First-principles data

Task: estimate the PBEsol ΔSCF on r2SCAN+rVV10 geometries result for a surface Ni atom (bonded to 4 Si, and to Cl of the adsorbate; 0.2 Å above the adsorbate-free surface's top heavy atom; one of 2 alike) beside intact adsorbed SiMeCl3 on bare (010) surface of NiSi (space group Pnma, b < a and b < c) (adsorbate coverage of 0.89 per nm²) (remark: its lab check passed, but had no case like this; the thin slab distorts; the surface is metastable, as it has a lower form; at best metastable, as a reacted form is lower).
Answer: ΔBE(Ni 2p3/2) vs. the substrate peak -0.84 eV